First-principles data

1. Hg₂ZnTe₃ (C2): PBE+D3(BJ) (remark: doubtful: the gap is so narrow that the bands may be inverted) conduction-band effective mass 0.23 m_e
2. indium monosulfide (InS), 2D slab: PBEsol conduction-band effective mass 0.24 m_e
3. CdSSe₄ (Pmn2₁), +1.6% uniaxial strain along [100], other dimensions held: PBE+D3(BJ) (remark: doubtful) conduction-band effective mass 0.97 m_e
4. WMoS2Se2 (P-6m2): GFN1-xTB (tight binding) conduction-band effective mass 0.59 m_e
5. Sc₂Ge₂O₅ (P-3m1): rev-vdW-DF2 conduction-band effective mass 0.63 m_e
6. GeSi₂O₆ (C2), -1% biaxial strain in the (001) plane: mBJ conduction-band effective mass 0.63 m_e
7. cubic perovskite silver niobium oxide, on the lattice of NaNbO3: mBJ conduction-band effective mass 0.48 m_e
8. MgZnSc₄O₈ (F-43m), -2.4% uniaxial strain along [001]: rev-vdW-DF2 conduction-band effective mass 0.57 m_e
9. NaSb (P2₁/c), -2.4% biaxial strain in the (100) plane: r2SCAN+rVV10 conduction-band effective mass 0.28 m_e
10. SrBa₂F₆ (P-3m1): PBEsol conduction-band effective mass 0.49 m_e
11. Ba₂HfZrO₆ (Fm-3m), +3% uniaxial strain along [110], other dimensions held: PBE conduction-band effective mass 0.50 m_e
12. strontium orthovanadate (Sr₃V₂O₈) (R-3m): PBE conduction-band effective mass 2.07 m_e
13. senarmontite (antimony(III) oxide), -0.5% biaxial strain in the (001) plane: LDA conduction-band effective mass 0.76 m_e
14. K₅NaSe₃ (P-62m): PBEsol conduction-band effective mass 0.25 m_e
15. zinc-blende cuprous chloride (F-43m): LDA conduction-band effective mass 0.19 m_e; vs expt.: electron mass = 0.43 m_e
16. Cd2ZnS3 (C2), +2% biaxial strain in the (001) plane, other dimensions held: PBEsol conduction-band effective mass 0.12 m_e
17. aluminium tantalate (AlTaO₄) (P-4m2): r2SCAN (remark: doubtful) conduction-band effective mass 0.84 m_e
18. Hg₂B₂O₅ (P-1), on the lattice of Cd2B2O5: PBE conduction-band effective mass 0.61 m_e
19. 6H-silicon carbide, +2.4% biaxial strain in the (11-20) plane, other dimensions held: r2SCAN+D4 conduction-band effective mass 0.49 m_e; vs expt.: unstrained SiC (6H, P63mc): electron mass = 0.69 m_e
20. PHF₂ (P2₁2₁2₁), -1% biaxial strain in the (001) plane: r2SCAN+D3(BJ) (remark: doubtful) conduction-band effective mass 0.75 m_e
21. Ga₂CS (R3m), -1% uniaxial strain along [0001]: PBE conduction-band effective mass 0.32 m_e
22. ordered Ge₀.₅Si₀.₅O₂ (P2₁), +3% biaxial strain in the (001) plane, other dimensions held: PBEsol conduction-band effective mass 0.56 m_e
23. KNbO3 (Pm-3m): PBE (remark: doubtful) conduction-band effective mass 0.39 m_e
24. Sc3GaO6 (R3), at 10 GPa: LDA conduction-band effective mass 0.88 m_e
25. TiO2 (P3221), +2.4% biaxial strain in the (11-20) plane, other dimensions held: r2SCAN (remark: doubtful) conduction-band effective mass 1.13 m_e; vs expt.: unstrained TiO2 (anatase, I41/amd): electron mass = 1 m_e (approximate)
26. RbSn₂As₃O₁₂ (R-3), on the lattice of RbSn2P3O12: r2SCAN conduction-band effective mass 0.42 m_e
27. Na₃AgH₄O₄ (Cm), -2.25% uniaxial strain along [010], other dimensions held: PBEsol conduction-band effective mass 0.41 m_e
28. half-Heusler ScPtSb (F-43m): r2SCAN conduction-band effective mass 1.11 m_e
29. PbCdSe₂ (R-3m), +3% biaxial strain in the (0001) plane: PBEsol (remark: doubtful: the gap is so narrow that the bands may be inverted) conduction-band effective mass 0.18 m_e
30. NiBrI (R3m): PBE+D3(BJ) (remark: doubtful: the gap is so narrow that the bands may be inverted) conduction-band effective mass 1.74 m_e
31. cubic rubidium hexabromostannate: GLLB-SC conduction-band effective mass 0.47 m_e
32. BiSbSe2Te (R3m): r2SCAN+rVV10 conduction-band effective mass 0.22 m_e